Q: What does OFR2 give for YbNi4Cd in F-43m (remark: 4f moments left out)?
A: The density of states within about 0.4 eV of the Fermi energy is 1.051 states/eV per atom and the largest on-site spin moment is 0.182 μB.

Q: What does HSE give for CoS2Cl2 in C2/m?
A: The theoretical smallest direct gap is 1.671 eV.

Q: What does GGA-PBEsol give for the (101) surface of V2MoO6 in P42/mnm (8.1 Å film)?
A: The ionization energy is 5.6 eV.

Q: What does SevenNet-l3i5 (machine-learned potential) give for substitutional Ta on the Cu site in chalcopyrite CuInS2 in I-42d (substituted fraction x = 1/8)?
A: The substitutional energy is 1.7 eV.

Task: estimate the GGA-PBEsol result for a (0 1 0)-oriented surface of HfTa2MoC4 in C2/m (7.9 Å thick).
Answer: γ_surf 3.5 J/m²

Q: What does GGA-PBEsol give for Pd2Cu7Sn3 in Imm2?
A: The atomic volume is 14 Å3/atom.

Task: estimate the GGA-PBEsol result for substitutional vanadium on the Zr site in Zr3Mo3N4 in R32 (substituted fraction x = 1/12).
Answer: density of states within about 0.4 eV of the Fermi energy 0.541 states/eV per atom

Task: estimate the GGA-PBEsol result for GdBiO3 in Cm.
Answer: formation energy from the elements -2.4 eV per atom